Simulation summary

Within HSE06 on r2SCAN geometries, an O atom (bonded to 2 In, 1 Ga and 1 Zn; 2.44 Å from the defect) at an O vacancy (charge 0; the missing O was bonded to 3 In; nearest metals In at 1.9 Å, In at 2.1 Å, In at 2.4 Å, Ga at 3.3 Å and Ga at 3.6 Å) in amorphous InGaZnO4 of low density (4.75 g/cm³) (remark: such values missed their lab check; a learned potential made the glass) is found to have a ¹⁷O quadrupole coupling C_Q (eQV_zz/h) of 2.32 MHz. An O atom (bonded to 2 In, 1 Ga and 1 Zn; 2.23 Å from the defect) at an O vacancy holding two H (charge +2; as one H on metal and a hydroxyl; the missing O was bonded to 2 In and 2 Ga; nearest metals Ga at 1.8 Å, Ga at 2.2 Å, In at 2.4 Å, In at 2.5 Å and Zn at 3.5 Å) in amorphous In-Ga-Zn-O (In:Ga:Zn = 4:2:3) was studied in HSE06 on r2SCAN geometries (remark: such values missed their lab check; a learned potential made the glass; the sign means little, as η is near 1), where its ¹⁷O quadrupole coupling C_Q (eQV_zz/h) equals -3.07 MHz. Within DFT (r2SCAN), an O atom (of a hydroxyl; neighbours In at 2.18 Å (which has 6 O), In at 2.18 Å (6 O), In at 2.27 Å (6 O); H at 0.980 Å; 0.98 Å from the defect) at interstitial H (charge -1; as a hydroxyl; nearest metals Zn at 2.3 Å, In at 2.5 Å, In at 2.6 Å, In at 2.6 Å and In at 2.8 Å) in amorphous In-Ga-Zn-O (In:Ga:Zn = 4:1:1) (remark: such values missed their lab check; a learned potential made the glass; it may ionize in a larger cell; metals trap two of the electrons, and in HSE06 such forms are almost never as stable as charge +1) is found to have a ¹⁷O quadrupole coupling C_Q (eQV_zz/h) of -6.39 MHz and an EFG tensor asymmetry of 0.35. Within HSE06 on r2SCAN geometries, an O atom (bonded to 3 In; 3.86 Å from the defect) at an O vacancy (charge 0; the missing O was bonded to 3 In; nearest metals In at 1.9 Å, In at 2.4 Å, In at 3.1 Å, In at 3.7 Å and In at 3.8 Å) in amorphous In2O3 (remark: such values missed their lab check; a learned potential made the glass; the structure isn't a minimum in HSE06; it may ionize in a larger cell; includes a lasting rearrangement of the glass) is found to have a ¹⁷O quadrupole coupling C_Q (eQV_zz/h) of 4.00 MHz. An O atom (bonded to 2 In and 2 Zn at 1.97 to 2.40 Å) in amorphous In-Zn-O with In:Zn = 1:1 (defect-free, quenched sample 2) was studied in HSE06 on r2SCAN geometries (remark: such values missed their lab check; a learned potential made the glass), where its ¹⁷O quadrupole coupling C_Q (eQV_zz/h) equals 3.83 MHz. Within LAK on r2SCAN geometries, an O atom (bonded to 1 Ga and 2 Zn; 3.49 Å from the defect) at interstitial H (charge -1; as a hydroxyl; nearest metals Ga at 2.5 Å, Ga at 2.5 Å, Zn at 2.9 Å, Ga at 3.0 Å and Ga at 3.2 Å) in amorphous Ga-Zn-O with Ga:Zn = 2:1 (remark: such values missed their lab check; a learned potential made the glass; metals trap two of the electrons, and in HSE06 such forms are almost never as stable as charge +1; includes a lasting rearrangement of the glass; the sign means little, as η is near 1) is found to have a ¹⁷O quadrupole coupling C_Q (eQV_zz/h) of 4.08 MHz. Within LAK on r2SCAN geometries, an O atom (bonded to 2 Ga; 3.99 Å from the defect) at an O vacancy holding one H (charge -1; as H on metal; the missing O was bonded to 2 Ga and 2 Zn; nearest metals Ga at 1.4 Å, Ga at 1.7 Å, Ga at 2.1 Å, Ga at 3.0 Å and Ga at 3.6 Å) in amorphous Ga-Zn oxide (Ga:Zn = 5:1) (remark: such values missed their lab check; a learned potential made the glass; metals trap two of the electrons, and in HSE06 such forms are almost never as stable as charge +1) is found to have a ¹⁷O quadrupole coupling C_Q (eQV_zz/h) of 5.47 MHz. Within HSE06 on r2SCAN geometries, an O atom (bonded to 3 Ga at 1.80 to 1.94 Å) in amorphous In-Ga-O with In:Ga = 1:5 (defect-free, quenched sample 1) (remark: such values missed their lab check; a learned potential made the glass) is found to have a ¹⁷O quadrupole coupling C_Q (eQV_zz/h) of 4.18 MHz. An O atom (bonded to 2 In and 2 Zn; 3.43 Å from the defect) at interstitial H (charge -1; as a hydroxyl; nearest metals Zn at 2.5 Å, In at 2.6 Å, Ga at 2.6 Å, Zn at 2.6 Å and Zn at 2.7 Å) in amorphous In-Ga-Zn oxide (In:Ga:Zn = 2:1:2) was studied in DFT (r2SCAN) (remark: such values missed their lab check; a learned potential made the glass; it may ionize in a larger cell; metals trap two of the electrons, and in HSE06 such forms are almost never as stable as charge +1), where its ¹⁷O quadrupole coupling C_Q (eQV_zz/h) equals 3.37 MHz and its EFG tensor asymmetry equals 0.60. An O atom (bonded to 2 In and 1 Ga; 2.96 Å from the defect) at an O vacancy holding one H (charge -1; as H on metal; the missing O was bonded to 4 In; nearest metals In at 1.9 Å, In at 2.4 Å, In at 2.7 Å, In at 2.9 Å and In at 3.5 Å) in amorphous In-Ga-Zn-O (In:Ga:Zn = 2:1:1) was studied in LAK on r2SCAN geometries (remark: such values missed their lab check; a learned potential made the glass; it may ionize in a larger cell; metals trap two of the electrons, and in HSE06 such forms are almost never as stable as charge +1), where its ¹⁷O quadrupole coupling C_Q (eQV_zz/h) equals 5.45 MHz. An O atom (bonded to 3 In and 1 Zn; 3.91 Å from the defect) at interstitial H (charge -1; as H on metal; nearest metals In at 1.8 Å, In at 2.6 Å, In at 2.7 Å, In at 3.0 Å and In at 3.1 Å) in amorphous In-Zn-O with In:Zn = 5:1 was studied in DFT (r2SCAN) (remark: such values missed their lab check; a learned potential made the glass; usually not the lowest form at this charge), where its ¹⁷O quadrupole coupling C_Q (eQV_zz/h) equals -2.66 MHz and its EFG tensor asymmetry equals 0.51. Within HSE06 on r2SCAN geometries, an O atom (bonded to 1 In, 1 Ga and 2 Zn at 1.93 to 2.19 Å) in amorphous In-Ga-Zn-O (In:Ga:Zn = 1:1:2) (defect-free, quenched sample 4) (remark: such values missed their lab check; a learned potential made the glass) is found to have a ¹⁷O quadrupole coupling C_Q (eQV_zz/h) of 2.40 MHz. An O atom (bonded to 1 Ga and 3 Zn; 3.13 Å from the defect) at an O vacancy (charge +2; the missing O was bonded to 1 In, 1 Ga and 2 Zn; nearest metals In at 2.4 Å, Zn at 2.5 Å, Zn at 2.8 Å, Ga at 3.0 Å and Ga at 3.3 Å) in amorphous In-Ga-Zn-O (In:Ga:Zn = 1:3:2) was studied in LAK on r2SCAN geometries (remark: such values missed their lab check; a learned potential made the glass), where its ¹⁷O quadrupole coupling C_Q (eQV_zz/h) equals -2.84 MHz. Within HSE06 on r2SCAN geometries, an O atom (bonded to 3 In; 3.14 Å from the defect) at interstitial H (charge +1; as a hydroxyl; nearest metals In at 2.6 Å, Zn at 2.6 Å, In at 2.7 Å, In at 3.1 Å and In at 3.2 Å) in amorphous In-Zn oxide (In:Zn = 2:1) (remark: such values missed their lab check; a learned potential made the glass; includes a lasting rearrangement of the glass) is found to have a ¹⁷O quadrupole coupling C_Q (eQV_zz/h) of -4.68 MHz. Within LAK on r2SCAN geometries, an O atom (bonded to 3 Zn; to 4 Zn without the defect; 2.96 Å from the defect) at interstitial H (charge -1; as H on metal; nearest metals Zn at 1.6 Å, Zn at 1.6 Å, Zn at 2.6 Å, Zn at 2.8 Å and Zn at 3.5 Å) in amorphous Ga-Zn oxide (Ga:Zn = 1:2) (remark: such values missed their lab check; a learned potential made the glass; usually not the lowest form at this charge; includes a lasting rearrangement of the glass) is found to have a ¹⁷O quadrupole coupling C_Q (eQV_zz/h) of 4.19 MHz. Within LAK on r2SCAN geometries, an O atom (bonded to 4 In; 3.21 Å from the defect) at an O vacancy holding one H (charge -1; as H on metal; the missing O was bonded to 2 In and 2 Ga; nearest metals Ga at 2.0 Å, In at 2.2 Å, In at 2.4 Å, Ga at 2.5 Å and Ga at 3.3 Å) in amorphous In-Ga oxide (In:Ga = 3:1) (remark: such values missed their lab check; a learned potential made the glass; it may ionize in a larger cell; metals trap two of the electrons, and in HSE06 such forms are almost never as stable as charge +1; includes a lasting rearrangement of the glass) is found to have a ¹⁷O quadrupole coupling C_Q (eQV_zz/h) of 1.42 MHz. An O atom (bonded to 1 In, 1 Ga and 1 Zn; 3.87 Å from the defect) at an O vacancy holding one H (charge +1; as H on metal; the missing O was bonded to 3 In and 1 Zn; nearest metals Zn at 1.7 Å, In at 2.2 Å, In at 2.5 Å, In at 2.6 Å and In at 3.4 Å) in amorphous In-Ga-Zn oxide (In:Ga:Zn = 3:1:2) was studied in LAK on r2SCAN geometries (remark: such values missed their lab check; a learned potential made the glass; includes a lasting rearrangement of the glass), where its ¹⁷O quadrupole coupling C_Q (eQV_zz/h) equals -4.54 MHz. Within HSE06 on r2SCAN geometries, an O atom (bonded to 4 Zn at 1.96 to 2.00 Å) in amorphous In-Zn oxide (In:Zn = 1:3) (defect-free, quenched sample 4) (remark: such values missed their lab check; a learned potential made the glass) is found to have a ¹⁷O quadrupole coupling C_Q (eQV_zz/h) of -3.78 MHz. An O atom (bonded to 2 In and 2 Ga at 1.94 to 2.25 Å) in amorphous In-Ga-O with In:Ga = 1:1 (defect-free, quenched sample 2) was studied in DFT (r2SCAN) (remark: such values missed their lab check; a learned potential made the glass), where its ¹⁷O quadrupole coupling C_Q (eQV_zz/h) equals 2.36 MHz and its EFG tensor asymmetry equals 0.83. An O atom (bonded to 2 Ga and 2 Zn; 3.09 Å from the defect) at interstitial H (charge -1; as a hydroxyl; nearest metals Zn at 2.4 Å, Zn at 2.5 Å, Ga at 2.5 Å, Ga at 2.8 Å and In at 3.2 Å) in amorphous In-Ga-Zn-O (In:Ga:Zn = 1:1:4) was studied in DFT (r2SCAN) (remark: such values missed their lab check; a learned potential made the glass; it may ionize in a larger cell; metals trap two of the electrons, and in HSE06 such forms are almost never as stable as charge +1; includes a lasting rearrangement of the glass), where its ¹⁷O quadrupole coupling C_Q (eQV_zz/h) equals 4.66 MHz and its EFG tensor asymmetry equals 0.21. An O atom (bonded to 3 In and 1 Zn; 3.20 Å from the defect) at an O vacancy (charge +2; the missing O was bonded to 3 In; nearest metals In at 1.9 Å, In at 2.2 Å, In at 2.6 Å, In at 3.5 Å and In at 3.7 Å) in amorphous In-Ga-Zn-O (In:Ga:Zn = 10:1:1) was studied in HSE06 on r2SCAN geometries (remark: such values missed their lab check; a learned potential made the glass; the structure isn't a minimum in HSE06; includes a lasting rearrangement of the glass), where its ¹⁷O quadrupole coupling C_Q (eQV_zz/h) equals -3.16 MHz. An O atom (bonded to 4 In; 3.41 Å from the defect) at an O vacancy (charge 0; the missing O was bonded to 3 In and 1 Zn; nearest metals In at 1.5 Å, Zn at 1.8 Å, In at 2.3 Å, In at 2.9 Å and Zn at 3.3 Å) in amorphous In-Ga-Zn oxide (In:Ga:Zn = 5:1:6) was studied in DFT (r2SCAN) (remark: such values missed their lab check; a learned potential made the glass), where its ¹⁷O quadrupole coupling C_Q (eQV_zz/h) equals -1.58 MHz and its EFG tensor asymmetry equals 0.87. An O atom (bonded to 2 Ga; 2.74 Å from the defect) at an O vacancy (charge +2; the missing O was bonded to 3 Ga; nearest metals Ga at 2.5 Å, Ga at 2.6 Å, Ga at 2.8 Å, Zn at 3.5 Å and Ga at 3.6 Å) in amorphous In-Ga-Zn oxide (In:Ga:Zn = 1:2:1) was studied in HSE06 on r2SCAN geometries (remark: such values missed their lab check; a learned potential made the glass; includes a lasting rearrangement of the glass), where its ¹⁷O quadrupole coupling C_Q (eQV_zz/h) equals -6.97 MHz. Within HSE06 on r2SCAN geometries, an O atom (bonded to 2 Ga and 1 Zn; 3.52 Å from the defect) at interstitial H (charge +1; as a hydroxyl; nearest metals Ga at 2.5 Å, Ga at 2.5 Å, Ga at 2.7 Å, Ga at 2.7 Å and Ga at 2.8 Å) in amorphous In-Ga-Zn oxide (In:Ga:Zn = 1:4:1) (remark: such values missed their lab check; a learned potential made the glass) is found to have a ¹⁷O quadrupole coupling C_Q (eQV_zz/h) of 5.73 MHz. An O atom (bonded to 1 In and 3 Zn; 3.28 Å from the defect) at an O vacancy (charge 0; the missing O was bonded to 3 In; nearest metals In at 1.8 Å, In at 1.9 Å, In at 2.3 Å, Zn at 3.1 Å and Zn at 3.2 Å) in amorphous In-Zn-O with In:Zn = 1:5 was studied in DFT (r2SCAN) (remark: such values missed their lab check; a learned potential made the glass), where its ¹⁷O quadrupole coupling C_Q (eQV_zz/h) equals 0.67 MHz and its EFG tensor asymmetry equals 0.79. An O atom (neighbours Zn at 2.00 Å (which has 4 O), In at 2.08 Å (5 O), In at 2.10 Å (6 O), Zn at 2.39 Å (5 O); 2.55 Å from the defect) at an O vacancy holding two H (charge 0; as two H on metals; the missing O was bonded to 2 In and 2 Zn; nearest metals Zn at 1.9 Å, In at 2.1 Å, In at 2.2 Å, Zn at 3.0 Å and Zn at 3.3 Å) in amorphous In-Zn-O with In:Zn = 1:2 was studied in HSE06 on r2SCAN geometries (remark: such values missed their lab check; a learned potential made the glass; the sign means little, as η is near 1), where its ¹⁷O quadrupole coupling C_Q (eQV_zz/h) equals -4.74 MHz and its EFG tensor asymmetry equals 0.91. An O atom (bonded to 3 In and 1 Zn; 2.89 Å from the defect) at interstitial H (charge -1; as H on metal; nearest metals Zn at 1.7 Å, In at 1.9 Å, Zn at 2.5 Å, Ga at 3.0 Å and In at 3.1 Å) in amorphous In-Ga-Zn-O (In:Ga:Zn = 3:1:1) was studied in DFT (r2SCAN) (remark: such values missed their lab check; a learned potential made the glass; usually not the lowest form at this charge), where its ¹⁷O quadrupole coupling C_Q (eQV_zz/h) equals 3.72 MHz and its EFG tensor asymmetry equals 0.45. An O atom (bonded to 2 In and 1 Ga at 1.88 to 2.14 Å) in amorphous In-Ga-O with In:Ga = 2:1 (defect-free, quenched sample 1) was studied in r2SCAN with semicore states (remark: such values missed their lab check; a learned potential made the glass), where its ¹⁷O quadrupole coupling C_Q (eQV_zz/h) equals 5.52 MHz.